Calculated properties

Within r²SCAN, GaAuSiF6 [#143] is found to have an E_f of -2.69 eV per atom. When FeO (wüstite, Fm-3m) is measured, the formation enthalpy is -272 kJ/mol (298.15 K, actual composition about Fe0.95O). iron(II) oxide [#142] was studied in r2SCAN+U, where its E_f equals -1.38 eV per atom. Bi3O4 [P-1] was studied in r2SCAN+rVV10, where its E_f equals -1.19 eV per atom. Within r²SCAN, Ca4SnO5 [P21/m] is found to have an E_f of -2.82 eV per atom. InRuCa3P4 [#31] was studied in r²SCAN, where its E_f equals -0.92 eV per atom. Within r2SCAN+rVV10, Al2CuSbO6 [#2] is found to have an E_f of -2.28 eV per atom. Within r²SCAN, Cr2Si [#164] is found to have an E_f of -0.11 eV per atom. Sc3LaO6 [#14] (no spin) was studied in r2SCAN+rVV10, where its E_f equals -3.86 eV per atom. Al2SeO6 [P21212] was studied in HSE06, where its E_f equals -1.95 eV per atom. AgPtC [#156] was studied in r²SCAN, where its E_f equals 0.72 eV per atom. Mg4B3H4O6F [#14] was studied in r2SCAN+rVV10, where its E_f equals -2.07 eV per atom. Within r²SCAN, TaTiN3 [#161] is found to have an E_f of -1.34 eV per atom.